{"formula": "LiAgGa2O4", "sg": "P63/mmc", "xc": "r2SCAN", "K0 [GPa]": 148}
{"formula": "CaFe3Ti4O12(100) slab", "sg": "Im-3, #204", "xc": "r2SCAN", "surface energy [J m⁻²]": 2.34}
{"formula": "IrPt14CuSi8", "sg": "P-42m, #111", "xc": "OFR2", "average volume per atom [Å^3/atom]": 15.1}
{"formula": "HfCu(001) slab", "sg": "Cmcm, #63", "xc": "r2SCAN", "surface energy [J m⁻²]": 2.00}
{"formula": "Mg9Ni6Ga4O21", "sg": "P-1, #2", "xc": "HSE06", "computed bandgap energy [eV]": 4.55}
{"formula": "OsC2O2I2", "sg": "P21/c", "xc": "a learned potential, on a structure that the potential relaxed and DFT didn't", "V_MLIP (MLIP-relaxed geometry, not DFT-relaxed) [Å^3/atom]": 23.59, "MLIP formation energy (MLIP-relaxed structure, no DFT relaxation) [eV/atom]": -0.602, "energy relative to competing phases from a machine-learning potential, on a geometry optimized with the potential but not with DFT [meV/atom]": 31}
{"formula": "CsTb7Ni4Cu12Si14Sb2", "sg": "P4/mmm", "xc": "r2SCAN", "ΔHf [eV/atom]": -0.65}
{"formula": "Cd2Ti4N3", "sg": "P-6m2, #187", "xc": "r2SCAN", "particle elongation (Gibbs–Wulff construction)": 1, "flatness of the Wulff construction": 2.25, "Wulff area ratio A_{hkl}/A_total for the dominant form [%]": 54, "average surface energy γ_avg of the Wulff particle [J m⁻²]": 1.11, "energy of formation of a 5 nm nanocrystal [eV/atom]": -1.230, "equilibrium morphology sphericity": 0.78}
{"formula": "BiSb", "sg": "R3m", "xc": "r²SCAN+D4", "K0 [GPa]": 35}
{"formula": "SnGeF6", "sg": "P1, #1", "xc": "r²SCAN+rVV10", "average volume per atom [Å^3/atom]": 12.8}
{"formula": "RaAc11Sb4Te8", "sg": "P-3m1", "xc": "r²SCAN+rVV10", "surface energy of the most stable facet and termination [J m⁻²]": 0.57, "work function ϕ of the energetically favoured termination of the easiest-to-form crystal face [eV]": 2.55}
{"formula": "tantalum oxyphosphate", "sg": "Pnma, #62", "xc": "TASK", "computed smallest vertical gap minus fundamental gap at the TASK level [eV]": 0.19}
{"formula": "cadmium hydroxychloride", "sg": "P-3m1, #164", "xc": "r²SCAN+rVV10", "K0 [GPa]": 34}
{"formula": "Pt2Se3S", "sg": "P-3m1, #164", "xc": "HSE06", "computed minimum direct band gap [eV]": 0.85, "computed band gap in the presence of spin-orbit coupling [eV]": 0.36}
{"formula": "La6WO12", "sg": "R-3, #148", "xc": "r2SCAN", "average volume per atom [Å^3/atom]": 16.0}
{"formula": "LiAg5Br6", "sg": "P3m1, #156", "case": "no spin", "xc": "r²SCAN+D4", "ΔHf [eV/atom]": -0.60}